First-principles data

Formula; Symmetry; Case; Method; Remark; Result
Sc6AlN7; R-3, rhombohedral; neutral N self-interstitial, 28-atom cell, from the pure elements; HSE06 hybrid DFT; doubtful: it includes the strain energy of another functional's geometry; energy of formation 3.61 eV
NbVO5; P2_1/m, monoclinic; -; r²SCAN+D3(BJ); -; average volume per atom 11.9 A^3/atom
Hf5ZrC6; P-3m1; neutral H interstitial, 36-atom cell; DFT (PBEsol); -; DOS near EF (about ±0.4 eV) 0.144 states/eV per atom
HfCoSi3; Cmmm; (100) surface, 3.8 Å film; vdW-DF-cx; -; work function Φ 4.57 eV
PtPb2(1 0 0); I4/mcm, tetragonal; 10.5 Å film; rev-vdW-DF2; -; DOS near EF (about ±0.2 eV) 0.643 states/eV per atom
niobium(V) iodide (NbI5); P2_1/c, monoclinic; substitutional Se on the I site (site 2 of 5), 1 in 20; HSE06+D3(BJ); -; energy of substitution 1.49 eV
PdAg4Sn(0 1 0); C2/m, monoclinic; 8.5 Å film; MACE-MPA-0 (machine-learned potential); -; E_surf 0.81 J/m2
BaMnRuP2; I-4m2; (100) surface, 7.8 Å film; rMS-RPBEl; doubtful: it includes the strain energy of another functional's geometry; E_surf 1.15 J/m2
GeSeTe; P21/m; -; rVV10; -; ΔHf -0.10 eV atom⁻¹
TiRhCu(1 1 0); I4mm, tetragonal; 6.7 Å film; HSE03; -; work function Φ 4.45 eV
WMoS3Se; Imm2, orthorhombic; neutral Mo-site vacancy (site 2 of 2), 24-atom cell, from the pure elements; DFT (PBEsol); doubtful: it includes the strain energy of another functional's geometry; energy of formation 7.08 eV
ordered Hg0.2Zn0.8Te; R3m, rhombohedral; -; DFT (PBEsol); -; calculated Eg 0.42 eV
ordered GaSe0.75S0.25; P-6m2, hexagonal; neutral antisite Ga on the Se sublattice (site 3 of 3), 48-atom cell, from the pure elements; r²SCAN+D3(BJ)-ATM; -; energy of formation 3.42 eV
Co3Al4(10-11); R-3m, rhombohedral; 3.4 Å film; HSE06 hybrid DFT; doubtful: it includes the strain energy of another functional's geometry; E_surf 1.62 J/m2
BaCu8P4; P-1; -; HSE06 hybrid DFT; -; DOS near EF (about ±0.4 eV) 0.233 states/eV per atom
RaSr2F6(1 0 0); I4/mmm, tetragonal; 4.2 Å film; HSE06 hybrid DFT; -; calculated Eg 7.29 eV
Sr4MoVO8; Cmmm, orthorhombic; neutral O-site vacancy (next to 1 V), 28-atom cell, from the pure elements; HSE06 hybrid DFT; doubtful: it includes the strain energy of another functional's geometry; energy of formation 5.16 eV
ZnVO3(0 0 1); Pnma, orthorhombic; 7.5 Å film; r2SCAN meta-GGA; -; "mean nearest-neighbour distance 1.862 Å; film thickness (nucleus to nucleus) 6.744 Å; minimum interatomic distance 1.669 Å"
Ga2GeS(1 1 0); I-42d, tetragonal; 7.9 Å film; OFR2; -; calculated lowest direct bandgap 1.260 eV
Y4ScSe7; Cm, monoclinic; neutral antisite Sc on the Y sublattice (site 2 of 4), 36-atom cell, from the pure elements; HSE06 hybrid DFT; doubtful: it includes the strain energy of another functional's geometry; energy of formation 0.56 eV
Sr5Ca2; C2/m, monoclinic; -; r2SCAN meta-GGA; -; "lattice parameter along the a axis 13.32 Å; lattice constant b 5.932 Å; lattice parameter c 9.416 Å"
A15-type V3Ge; -; substitutional Nb on the Ge site, 1 in 8; HSE06 hybrid DFT; -; energy of substitution 1.85 eV
Y2Zn6Ge3; P31m, trigonal; neutral Ge self-interstitial, 33-atom cell; DFT (PBEsol); -; DOS near EF (about ±0.4 eV) 0.232 states/eV per atom
Fr2NaTlCl6; Fm-3m, cubic; substitutional Br on the Cl site, 4.17% Br; HSE06 hybrid DFT; -; "lattice parameter along the a axis 10.86 Å; average distance from the dopant site to its 2 nearest neighbors 2.805 Å; volume change per atom 0.781 %"